First-principles data

Q: What does MACE-MPA-0 (machine-learned potential) give for rhombohedral ordered Cd0.5Hg0.5S0.5Te0.5 (space group R3m)?
A: The G_VRH is 14.25 GPa, the E_VRH is 38.05 GPa, the elastic stiffness coefficient c11 is 61.75 GPa, the elastic stiffness coefficient c12 is 29.32 GPa, the elastic stiffness coefficient c13 is 23.85 GPa and the elastic stiffness coefficient c33 is 69.51 GPa.

Task: estimate the r2SCAN result for tetragonal V2MnFeRu4 (space group I4/mmm) (remark: without LO-TO splitting).
Answer: highest optical phonon frequency at Γ 294 cm-1

Task: estimate the r2SCAN+rVV10 result for Ac2YTl3Te6 (space group C2/m) (remark: doubtful: it includes the strain energy of another functional's geometry).
Answer: formation enthalpy -1.29 eV/atom

Task: estimate the r2SCAN+rVV10 result for Al4Si4TeS3 (space group Pm).
Answer: directional harmonic mean hole mass ⟨1/mh*⟩⁻¹ 0.307 mₑ, maximum phonon frequency at Γ (simulation cell) 511.0 cm-1 and enthalpy of mixing ΔH_mix from the R-3m end members AlSiTe and AlSiS 11.72 meV/atom